Simulation summary

Formula & Space group & Case & Method & Remark & Result \\
\hline
tetragonal PbTiO3 & P4mm & Er on Pb's site & DD-RSH-CAM & - & nearest-neighbour distance dNN of Er (neighbour: O), charge +1 2.33 angstrom; Er dopant offset from the lattice site at q = +1 0.13 angstrom; nearest-neighbour distance dNN of Er (neighbour: O), charge 0 2.31 angstrom; Er dopant offset from the lattice site at q = 0 0.16 angstrom \\
zircon (ZrSiO4) & - & Er substituting for Si & HSE06 & this charge state isn't settled & nearest-neighbour distance dNN of Er (neighbour: O), charge +3 1.99 angstrom; Er dopant offset from the lattice site at q = +3 1.58 angstrom; nearest-neighbour distance dNN of Er (neighbour: O), charge +2 2.02 angstrom; Er dopant offset from the lattice site at q = +2 1.39 angstrom; nearest-neighbour distance dNN of Er (neighbour: O), charge -1 1.99 angstrom; Er dopant offset from the lattice site at q = -1 0.07 angstrom \\